{"compound": "rock-salt ZrN", "space_group": "Fm-3m", "system": "C on N's site", "method": "RPBE", "remark": "not checked against measurements", "Ω_rel [Å^3]": 2.0, "biaxial strain coefficient of the formation energy, (001) plane, tensile strain positive [meV/%]": -46, "formation energy change per unit tensile strain under [100] uniaxial stress [meV/%]": -19}
{"compound": "TaN", "space_group": "P-62m, no. 189", "system": "interstitial oxygen, P_H2O = P_H2 = 1 bar, solid solution only, compounds not considered", "method": "r2SCAN", "remark": "not checked against measurements", "log₁₀ ceq (dissolved O atoms per host atom, T = 100 °C)": -2.4, "log₁₀ ceq (dissolved O atoms per host atom, T = 400 °C)": -2.6, "log₁₀ ceq (dissolved O atoms per host atom, T = 800 °C)": -2.5}
{"compound": "clean p(2×2) Ge(100) with tilted (buckled) surface dimers and adsorbed C2H6", "system": "molecular adsorption, coverage 0.78 nm⁻²", "method": "rev-vdW-DF2//r²SCAN+rVV10", "remark": "the same calculation in r2SCAN+rVV10 missed its lab check", "electronic adsorption energy ΔE_ads, exothermic negative [eV]": -0.25}
{"compound": "ferroelectric orthorhombic HfO2", "system": "silver dopant on a hafnium site", "method": "r2SCAN", "nearest-neighbour distance dNN of Ag (neighbour: O), charge +1 [angstrom]": 2.04, "off-centre displacement of the Ag atom at charge +1 [angstrom]": 0.27, "nearest-neighbour distance dNN of Ag (neighbour: O), charge 0 [angstrom]": 2.03, "off-centre displacement of the Ag atom at charge 0 [angstrom]": 0.24, "nearest-neighbour distance dNN of Ag (neighbour: O), charge -2 [angstrom]": 2.10, "off-centre displacement of the Ag atom at charge -2 [angstrom]": 0.17}
{"compound": "reduced-density amorphous InGaZnO4 (ρ = 5.24 g cm⁻³)", "system": "O atom (neighbours Zn at 1.90 Å (which has 3 O), Ga at 1.96 Å (5 O), In at 2.23 Å (5 O), In at 2.49 Å (5 O); 3.26 Å from the defect) at an O vacancy (charge +2; the missing O was bonded to 1 Ga and 2 Zn; nearest metals Zn at 2.1 Å, Zn at 3.1 Å, Zn at 3.3 Å, Zn at 3.4 Å and In at 3.4 Å), broadened by 1 eV, energy scale aligned to the experimental peak of ZnO", "method": "r²SCAN with half a core hole", "remark": "not checked against measurements; a learned potential made the glass; includes a lasting rearrangement of the glass", "O K-edge σ_abs at peak 1 of 2 [Mb]": 1.11, "oxygen K-edge photoabsorption cross section at peak 2 of 2 [Mb]": 0.73}
{"compound": "amorphous In-Ga-Zn-O (In:Ga:Zn = 2:1:1)", "system": "In atom (with a share of the trapped electrons; neighbours O at 2.21, 2.23, 2.28 and 2.49 Å; nearest metal Zn at 2.86 Å; 4.08 Å from the defect) at interstitial H (charge -1; as a hydroxyl; nearest metals Ga at 2.3 Å, Ga at 2.4 Å, Zn at 2.6 Å, Zn at 2.6 Å and Zn at 2.6 Å)", "method": "r2SCAN", "remark": "such values missed their lab check, which had only other elements; a learned potential made the glass; it may ionize in a larger cell; metals trap two of the electrons, and in HSE06 such forms are almost never as stable as charge +1; the sign means little, as η is near 1", "C_Q (e²qQ/h) of ¹¹⁵In [MHz]": -165, "quadrupolar asymmetry": 0.93}
{"compound": "ScAl3", "space_group": "Pm-3m, no. 221", "system": "free-standing (111) slab, 0.71 nm thick,, 3-atomic-layer slab, ordered F adsorption on the top side at a coverage of 3.5 × 10¹⁴ atoms/cm²", "method": "RPBE on rescaled r²SCAN geometries", "density of states at the Fermi energy per conductor atom [states/(eV atom)]": 0.435}
{"compound": "[Mn(HO2)2(H2O)4]+ in aqueous media", "system": "octahedral, quintet, ligand bound by 2 O, protonated at O ×2; ligand, in any protonation state: peroxide", "method": "ωB97M-V/SMD//B3LYP-D4 with 12 explicit outer waters", "total IAO charge on the outer water molecules [e]": 0.36}